Calculated properties

RPBE//r2SCAN+rVV10 predicts that the reaction Zr* + 4 F* + HCOOH(g) → Zr vacancy + ZrF3(HCOO)(g) + HF(g) at a top Zr atom (originally bonded to 6 F) on beta-ZrF4 (100) (1.54 nm² cell) (remark: r2SCAN+rVV10 missed its lab check on which materials etch) has an overall reaction energy, normalized per atom removed of 1.09 eV.
r2SCAN+rVV10 gives the reaction Al* + 3 F* + 3 Sn(acac)2(g) → Al vacancy + Al(acac)3(g) + 3 SnF(acac)(g) at a top Al atom (originally bonded to 2 O and 2 F) on a-Al2O3 surface, F surface density 7.2 nm⁻² (1.11 nm² cell) (remark: this method missed its lab check on which materials etch; one patch of a glass that a learned potential made; the surface is metastable, as it has a lower form) an overall reaction energy, normalized per atom removed of 1.42 eV.